Computed values

Ge, Nb on a lattice site (Nb_Ge), at the measured lattice, charge -1, spin 1, about Td symmetry, nucleus: Ge with 4 Ge at 2.44 to 2.45 Å, 4.04 Å from the atom with the most spin, mean of 12 alike / hybrid DFT (HSE06) (remark: the isotropic part lacks core polarization) / isotropic ⁷³Ge hyperfine coupling a -8.54 MHz / axial ⁷³Ge hyperfine coupling b (A∥ = a + 2b) -0.26 MHz
zinc-blende Si0.5Ge0.5 (space group F-43m, no. 216), Ag-for-Si substitution (Ag_Si), an ordered alloy, charge -1, spin 1, about C3v symmetry, nucleus: Ge with 3 Si at 2.36 to 2.39 Å and 1 Ag at 2.50 Å, 2.5 Å from the atom with the most spin, mean of 3 alike / PBEsol on HSE06 geometries (remark: the ground state is unsure; the isotropic part lacks core polarization) / isotropic ⁷³Ge hyperfine coupling a -23.4 MHz / axial ⁷³Ge hyperfine coupling b (A∥ = a + 2b) -5.27 MHz
α-quartz GeO2 (space group P3121, no. 152), Si–Al defect pair (Si_Ge–Al_Ge), charge 0, spin 1/2, about C1 symmetry, nucleus: Ge with 4 O at 1.73 to 1.75 Å, 3.72 Å from the atom with the most spin / r²SCAN on HSE06 geometries (remark: HSE06, which gave the structure, may spread the hole too far; the isotropic part lacks core polarization) / isotropic ⁷³Ge hyperfine coupling a 0.82 MHz / axial ⁷³Ge hyperfine coupling b (A∥ = a + 2b) -0.05 MHz